Simulation summary

[vdW-DF3-opt1] AlB2-type HfB2 (P6/mmm), Br substituting for B, 1 in 16 (remark: doubtful: it includes the strain energy of another functional's geometry): substitution energy = 9.5 eV
[PET-OMat-S (machine-learned potential)] Hf2CSb (No. 166), N substitutional on C, 1 in 7: substitution energy = -1.1 eV
[r2SCAN] LaPt4Ga6 (P-6m2), Pd substituting for Pt (8-fold site), 1 in 12: substitution energy = 0.4 eV
[PBEsol] Ni4Co2FeMn (No. 123), Al substitutional on Co (next to 4 Mn and 8 Ni), 1 in 8: substitution energy = -1.4 eV
[r2SCAN+rVV10] Co6VGe (No. 123), In substitutional on Ge, 1 in 4 (remark: doubtful): substitution energy = 0.9 eV
[r2SCAN] NbOBr2, In substituting for Nb in a sheet, 1 in 8: substitution energy = 2.7 eV
[LDA] In7P2As2Sb3 (No. 119), Bi substitutional on Sb (site 1 of 2), 1 in 6 (remark: doubtful: it includes the strain energy of another functional's geometry): substitution energy = 0.4 eV
[r2SCAN] CaF2 (Fm-3m), Gd substituting for Ca, 1 in 8 (remark: doubtful: it includes the strain energy of another functional's geometry): substitution energy = 2.4 eV
[HSE06] La2CrO6 (C2/c), S substituting for O (site 3 of 3), 1 in 24: substitution energy = 3.3 eV
[r2SCAN+D3(BJ)] RhMgF6 (No. 148), Bi substitutional on Rh, 1 in 4 (remark: doubtful: the cell isn't fully relaxed): substitution energy = -1.9 eV
[MACE-MPA-0 (machine-learned potential)] Ga2Se2Te (No. 109), Pt substitutional on Ga, 1 in 16: substitution energy = 1.9 eV
[r2SCAN+rVV10+SOC] In7Ni3 (No. 229), Pb substitutional on In (4-fold site), 1 in 28 (remark: doubtful: it includes the strain energy of another functional's geometry): substitution energy = 0.5 eV
[PET-OMat-S (machine-learned potential)] InBi3Se6 (No. 11), S substitutional on Se (site 2 of 6), 1 in 24: substitution energy = 0.0 eV
[PET-MAD-S 1.6 (machine-learned potential)] NbTaCN (No. 156), B substitutional on C, 1 in 9: substitution energy = 1.1 eV
[PBEsol] Ir3Cr (No. 221), Ta substitutional on Ir, 1 in 24: substitution energy = -0.2 eV
[r2SCAN] CaC6 (No. 166), La substitutional on Ca, 1 in 8 (remark: doubtful): substitution energy = -0.4 eV
[SevenNet-0 (machine-learned potential)] cubic perovskite NbBaO3, Y substitutional on Ba, 1 in 8: substitution energy = 1.1 eV
[r2SCAN] PtTe (R-3m), Zn substituting for Pt, 1 in 14 (remark: doubtful: it includes the strain energy of another functional's geometry): substitution energy = 0.9 eV
[SevenNet-0 (machine-learned potential)] sodium hexafluorostannate (Na2SnF6) (No. 162), Pb substitutional on Na, 1 in 6: substitution energy = 2.4 eV
[PBEsol] rock-salt GaTe (Fm-3m), Au substituting for Ga, 1 in 16 (remark: doubtful): substitution energy = 0.2 eV
[HSE06] Ga4Zr5 (No. 193), Ge substitutional on Ga (8-fold site), 1 in 16: substitution energy = -0.7 eV
[rev-vdW-DF2] SnHgBaS4 (No. 40), Pb substitutional on Ba, 1 in 4 (remark: doubtful: it includes the strain energy of another functional's geometry): substitution energy = 3.9 eV
[MACE-MPA-0 (machine-learned potential)] barium titanate (BaTiO3) (No. 20), Se substitutional on O (site 3 of 5), 1 in 18: substitution energy = 4.3 eV
[HSE06] Mg2Si2P3As (C2), Sb substituting for P (site 2 of 2), 1 in 12 (remark: doubtful: it includes the strain energy of another functional's geometry): substitution energy = 1.1 eV